Crystal, Symmetry, System, Method, d_min(Zr–O) at peak stress (neighbor pairs of the unstrained lattice) [Å], Largest separation of initially neighbouring zirconium and oxygen atoms at the highest stress reached [Å], Smallest oxygen–oxygen separation at maximum stress between atoms that were neighbours at zero strain [Å], Largest separation of initially neighboring oxygen atoms at the highest stress reached [Å]
ZrO2, Pca21, "polar orthorhombic, axes b < c < a, uniaxial tension along [100], other stresses relaxed", r2SCAN meta-GGA, 2.03, 2.48, 2.58, 2.58